Task: estimate the GW (G₀W₀@LDA) result for tetragonal InAlSb₂ (space group P4̄m2, no. 115) (-1% uniaxial strain along [100]).
Answer: calculated minimum direct band gap 0.945 eV

Q: What does DFT (PBE) give for tetragonal GaBP₂ (space group P4̄m2, no. 115) (-2% biaxial strain in the (001) plane)?
A: The atomic volume is 15.4 Å^3/atom.

Q: What does HSE06@PBE give for HfZrO4 (space group P-4m2) (-3% biaxial strain in the (001) plane, other dimensions held)?
A: The calculated bandgap is 6.23 eV.

Q: What does DFT (PBE) give for monoclinic InGaAl₂O₆ (space group Cm, no. 8)?
A: The conduction-band effective mass is 0.29 m_e.